At the PBEsol level, the chlorine interstitial in sphalerite (ZnS) (in the lowest form on its migration path) (remark: a rival form or path lies close; not checked against measurements) shows a trace of the relaxation volume tensor for q = +1, EF at the VBM of 28.6 Å³ and a relaxation volume ΔV_rel of the +1 charge state, Fermi energy at the conduction band edge of 37.3 Å³.

According to PBEsol on HSE06 geometries, a native oxygen interstitial adjacent to a silicon-on-lanthanum substitution in hexagonal La2O3 (charge +2, spin 1/2, about Cs symmetry, nucleus: La with 7 O at 2.33 to 2.69 Å, 3.55 Å from the atom with the most spin) (remark: the isotropic part lacks core polarization) has an A_iso(¹³⁹La) of 16.7 MHz and a b(¹³⁹La) (A∥ = a_iso + 2b) of 13.4 MHz.